1. SiO$_2$(101) (α-cristobalite, single SiOH: 4.9 nm⁻²), C atom (in C8H13HfO; bonded to 3 H and Hf) of the adsorbed product of the step O-H* + Hf(MeCp)2Me(OMe) → O-Hf(MeCp)Me(OMe)* + MeCpH, coverage 0.61 per nm²: r2SCAN ΔSCF on r2SCAN+rVV10 geometries (remark: its lab check passed, but had no case like this; the product may have lower forms) C 1s core-level binding energy (CLBE, from the surface's pre-adsorption vacuum level, aligned to one measured peak) 288.61 eV